Computed values

Calculations on O2 Rb1 Tm1 (space group No. 166) with r2SCAN meta-GGA yield a Bader partial charge averaged over Rb sites of 0.81 e, a Bader partial charge averaged over Tm sites of 2.14 e and a Bader partial charge averaged over O sites of -1.47 e.

Calculations on C3H10N9NaO5 (space group No. 7) with r2SCAN+rVV10 yield a Bader partial charge averaged over Na sites of 0.89 e, a Bader partial charge averaged over C sites of 0.93 e, a Bader partial charge averaged over O sites of -1.17 e, a Bader partial charge averaged over N sites of -0.45 e and a Bader partial charge averaged over H sites of 0.62 e.

Calculations on GdCrIrO6 (space group P-31c) with r2SCAN+U yield a Bader partial charge averaged over Gd sites of 2.28 e, a Bader partial charge averaged over Cr sites of 1.95 e, a Bader partial charge averaged over Ir sites of 2.21 e and a Bader partial charge averaged over O sites of -1.07 e.

Calculations on Al9 Pd3 Y2 (space group No. 15) with r2SCAN meta-GGA yield a Bader partial charge averaged over Y sites of 1.44 e, a Bader partial charge averaged over Pd sites of -3.46 e and a Bader partial charge averaged over Al sites of 0.83 e.

With r2SCAN+rVV10, we obtain for CsZnCmS3 (space group No. 63) a Bader partial charge averaged over Cs sites of 0.83 e, a Bader partial charge averaged over Zn sites of 0.86 e, a mean net atomic charge of curium from Bader analysis of 1.84 e and a Bader partial charge averaged over S sites of -1.18 e.

With r2SCAN meta-GGA, we obtain for Ca1 Mg4 Sr1 (space group No. 216) a Bader partial charge averaged over Sr sites of 1.18 e, a Bader partial charge averaged over Ca sites of 1.25 e and a Bader partial charge averaged over Mg sites of -0.61 e.

Calculations on Bi2 F1 O4 Y1 (space group No. 123) with r2SCAN meta-GGA yield a Bader partial charge averaged over Y sites of 2.28 e, a Bader partial charge averaged over Bi sites of 1.92 e, a Bader partial charge averaged over O sites of -1.32 e and a Bader partial charge averaged over F sites of -0.85 e.

With r2SCAN meta-GGA, we obtain for Mg1 Mn1 Ni1 Rh1 (space group No. 216) a Bader partial charge averaged over Mg sites of 1.59 e, a Bader partial charge averaged over Mn sites of 0.58 e, a Bader partial charge averaged over Ni sites of -0.71 e and a Bader partial charge averaged over Rh sites of -1.46 e.

Calculations on As5 Se1 Y6 (space group No. 12) with r2SCAN meta-GGA yield a Bader partial charge averaged over Y sites of 1.82 e, a Bader partial charge averaged over As sites of -1.88 e and a Bader partial charge averaged over Se sites of -1.49 e.

With r2SCAN meta-GGA, we obtain for In3 Pd1 Ru2 Sc3 (space group No. 189) a Bader partial charge averaged over Sc sites of 1.53 e, a Bader partial charge averaged over Ru sites of -1.58 e, a Bader partial charge averaged over Pd sites of -1.13 e and a Bader partial charge averaged over In sites of -0.10 e.

Calculations on La1 Ni2 Y1 (space group No. 26) with r2SCAN meta-GGA yield a Bader partial charge averaged over La sites of 1.10 e, a Bader partial charge averaged over Y sites of 1.48 e and a Bader partial charge averaged over Ni sites of -1.29 e.

With r2SCAN+rVV10, we obtain for K2 Pd3 Pt1 Se6 (space group No. 166) a Bader partial charge averaged over K sites of 0.82 e, a Bader partial charge averaged over Pd sites of 0.11 e, a Bader partial charge averaged over Pt sites of 0.17 e and a Bader partial charge averaged over Se sites of -0.36 e.